crystal  symmetry  case  functional  remark  elastic constant C44 [GPa]  Poisson's ratio (Hill average)  longitudinal speed of sound in a polycrystal [km/s]  transverse speed of sound in a polycrystal [km/s]  elastic Debye temperature [K]
CuPd8  I4/mmm, No. 139  -  GFN1-xTB (tight binding)  -  34.23  0.422  3.967  1.458  197.7
CdIn2GeBi4  I-42m, No. 121  -  MACE-MPA-0 (machine-learned potential)  -  9.97  0.384  2.467  1.069  107.4
Nb2MnAu9  P4/mmm  -  PET-OMat-S (machine-learned potential)  -  23.74  0.436  3.201  1.078  139.4
Mg2GeS4  P-3m1, No. 164  lattice fixed to that of Mg2SiS4  MACE-MPA-0 (machine-learned potential)  -  26.12  0.320  5.811  2.992  365.1
Pt2Cu2Al  R-3m  -  PET-OMat-S (machine-learned potential)  -  47.23  0.332  4.452  2.233  309.0
Hf2IrSi2  P4/mbm  -  PET-OMat-S (machine-learned potential)  -  111.4  0.260  5.053  2.879  375.0
TaZr5Si4  P4/m, No. 83  -  PET-OMAD-S (machine-learned potential)  -  92.36  0.254  5.783  3.323  421.4
Al3Mn2RhHf3  P-62m, No. 189  -  MACE-MPA-0 (machine-learned potential)  doubtful: it relaxed to a cell whose proportions differ from the given one's by over 8%  80.14  0.310  4.391  2.302  302.1